DFT results

crystal	symmetry	case	method	computed electronic band gap [eV]	lab value
Sn3Ge3SeS2Te3	Cm	-	rVV10	0.52	-
Pb1 S1 Se1 Zn1	P-6m2	-	HSE06	0.00	-
Ga1 In1 Te2	-	free-standing 2D crystal	PBE0@PBE	2.68	-
willemite-II Si3N4	I-43d	(110) plane strained biaxially by -1.5%	PBEsol	3.84	unstrained Si3N4 (amorphous): band gap = 5.0 eV (stoichiometric)